## bare Co(0001), C atom (in C6H5S; bonded to H and 2 C, and to Co of the surface; C-C 1.43 to 1.44 Å, C-surface Co 2.32 Å; one of 2 alike) of reacted PhSH (split into C6H5S (on Co) and H (on Co)), coverage 1.19 per nm²
PBEsol ΔSCF on r²SCAN+rVV10 geometries results
remark: not checked against measurements; other products may be lower
core-level C 1s binding-energy shift (relative to C bonded to H and 2 C in gaseous PhSH, C-C 1.39 to 1.40 Å, after adding the adsorbate-free surface's work function): -0.52 eV

## a 5-atom Zn cluster on hydroxylated α-Al2O3(0001), with 15.3 bridging OH per nm², lowest form found, unreacted with the surface
GGA-PBEsol results
remark: the same calculation in r2SCAN+rVV10 missed its lab check
energy per atom to break the cluster up completely into isolated adatoms on the surface: 0.39 eV
dissociation energy for loss of one atom as an isolated adatom: 0.38 eV
E_form per atom (vs. bulk metal): 1.05 eV
mean adsorption energy per atom relative to free atoms (positive = exothermic): 0.53 eV
energy cost of dividing into two surface-bound clusters with 3 and 2 atoms: 1.25 eV